DFT results

V6MoMn in P4/mmm, no. 123 | DFT-r2SCAN | bulk elastic modulus 147 GPa